[r2SCAN] amorphous In-Ga-Zn oxide (In:Ga:Zn = 2:3:1), O atom (bonded to 1 In and 2 Ga; 3.49 Å from the defect) at an O vacancy (charge +2; the missing O was bonded to 4 In; nearest metals In at 2.0 Å, In at 2.3 Å, In at 2.3 Å, In at 2.4 Å and Ga at 3.8 Å) (remark: such values missed their lab check; a learned potential made the glass; includes a lasting rearrangement of the glass): NQCC C_Q for ¹⁷O = 5.41 MHz, EFG asymmetry parameter η = 0.55
[r2SCAN] In-Ga-Zn oxide (amorphous, 2:1:3 metal atomic ratio), O atom (bonded to 2 In and 1 Zn; 3.58 Å from the defect) at an O vacancy (charge 0; the missing O was bonded to 2 In, 1 Ga and 1 Zn; nearest metals In at 1.7 Å, Zn at 1.9 Å, Ga at 2.1 Å, In at 2.7 Å and Zn at 3.7 Å) (remark: such values missed their lab check; a learned potential made the glass): NQCC C_Q for ¹⁷O = 4.87 MHz, EFG asymmetry parameter η = 0.61
[LAK on r2SCAN geometries] amorphous indium zinc oxide with an atomic In:Zn ratio of 1:1, O atom (bonded to 1 In and 2 Zn; 2.76 Å from the defect) at interstitial H (charge -1; as H on metal; nearest metals In at 1.8 Å, In at 2.7 Å, Zn at 2.9 Å, In at 2.9 Å and Zn at 3.5 Å) (remark: such values missed their lab check; a learned potential made the glass; the structure isn't a minimum in HSE06; usually not the lowest form at this charge): NQCC C_Q for ¹⁷O = 3.55 MHz
[HSE06 on r2SCAN geometries] amorphous In-Ga oxide (In:Ga = 1:2), O atom (bonded to 1 In and 2 Ga; 3.12 Å from the defect) at an O vacancy (charge +2; the missing O was bonded to 1 In and 2 Ga; nearest metals Ga at 2.1 Å, Ga at 2.4 Å, Ga at 2.8 Å, In at 3.2 Å and Ga at 3.4 Å) (remark: such values missed their lab check; a learned potential made the glass; includes a lasting rearrangement of the glass): NQCC C_Q for ¹⁷O = 6.30 MHz
[r2SCAN] In-Ga-Zn oxide (amorphous, 1:2:1 metal atomic ratio), O atom (bonded to 1 In, 1 Ga and 1 Zn; 2.64 Å from the defect) at an O vacancy holding two H (charge 0; as two H on metals; the missing O was bonded to 2 Ga and 1 Zn; nearest metals Ga at 1.7 Å, Zn at 2.6 Å, Ga at 2.6 Å, Ga at 3.1 Å and Ga at 3.1 Å) (remark: such values missed their lab check; a learned potential made the glass; includes a lasting rearrangement of the glass): NQCC C_Q for ¹⁷O = 5.39 MHz, EFG asymmetry parameter η = 0.33
[HSE06 on r2SCAN geometries] amorphous indium zinc oxide with an atomic In:Zn ratio of 5:1, O atom (bonded to 4 In; 3.61 Å from the defect) at an O vacancy (charge +2; the missing O was bonded to 3 In; nearest metals In at 2.5 Å, In at 2.6 Å, In at 2.6 Å, In at 3.4 Å and In at 3.4 Å) (remark: such values missed their lab check; a learned potential made the glass): NQCC C_Q for ¹⁷O = -3.21 MHz
[LAK on r2SCAN geometries] amorphous indium zinc oxide with an atomic In:Zn ratio of 1:2, O atom (bonded to 1 In and 3 Zn; 3.07 Å from the defect) at an O vacancy (charge +2; the missing O was bonded to 2 In and 2 Zn; nearest metals In at 2.4 Å, Zn at 2.5 Å, Zn at 2.7 Å, In at 2.8 Å and Zn at 2.9 Å) (remark: such values missed their lab check; a learned potential made the glass; includes a lasting rearrangement of the glass): NQCC C_Q for ¹⁷O = -1.39 MHz
[HSE06 on r2SCAN geometries] In-Ga-Zn oxide (amorphous, 1:1:2 metal atomic ratio), O atom (bonded to 3 In and 1 Zn; 3.08 Å from the defect) at an O vacancy (charge +2; the missing O was bonded to 4 In; nearest metals In at 2.3 Å, In at 2.4 Å, In at 2.4 Å, Zn at 2.8 Å and In at 3.3 Å) (remark: such values missed their lab check; a learned potential made the glass; includes a lasting rearrangement of the glass): NQCC C_Q for ¹⁷O = 2.99 MHz